First-principles data

formula  space group  functional  remark  magnetization M [μ_B/atom]
Ga3Br5  P4/mmm  r²SCAN+rVV10  -  0.00
Cd2TiF6  No. 148  r²SCAN+U  -  0.00
Fe2Be17  No. 166  r²SCAN  -  0.00
V5NiIn2  I4/mcm  r²SCAN  -  0.00
Co6InN3  No. 63  r²SCAN  the magnetic order is undecided  1.01
LiMgCdAlTe4  I-4  r²SCAN+rVV10  -  0.00
AgCuFeCrO4  Pmc21  r²SCAN+U  -  0.00
TiAg5Hg  No. 129  r²SCAN  -  0.00
Mg4Si2O7(OH)2·H2O  Cm  r²SCAN+rVV10  -  0.00
Th11Os14Ta4B2O20  No. 139  r²SCAN  -  0.00
Cr5Ge3C  No. 193  r²SCAN  -  1.00
K2OsNbO6  No. 225  HSE  -  0.00
In13P11S3  No. 143  r²SCAN  -  0.00
Pd5Ag2Si3  No. 63  r²SCAN  -  0.00
YCuNiS4  No. 11  r²SCAN+rVV10  the magnetic order is undecided  0.00
BiCu2InTe4  No. 82  r²SCAN+rVV10  -  0.00
Ca2MgFeSi4O12  No. 5  r²SCAN+U  -  0.00
AlNbMoO7  No. 4  r²SCAN+rVV10  -  0.00
Y3VAl12C12  P-3m1  r²SCAN  -  0.00
PtAlSi  No. 216  r²SCAN  -  0.00
CuGaGeP3  No. 53  r²SCAN+rVV10  -  0.00
Li2MnPd3  No. 166  r²SCAN  -  0.00
GeS4  No. 5  r²SCAN+rVV10  -  0.00
LiCdBi  No. 216  r²SCAN+rVV10  -  0.00
Ge6AsTe6Br3  No. 160  vdW-DF-cx  -  0.00
Mg4In5Ga3  No. 215  r²SCAN  -  0.00
Ce3EuErN5  No. 11  r²SCAN  4f moments left out; the magnetic order is undecided  0.84
TiP3N6  No. 14  r²SCAN+rVV10  the magnetic order is undecided  0.10
Zr2CrAg  No. 129  r²SCAN  -  0.00
KNaW2O6  No. 123  r²SCAN  -  0.00
vanadium(II) phosphate  No. 12  r²SCAN+U  -  0.00
YMnInO5  No. 8  r²SCAN+U  the magnetic order is undecided  0.38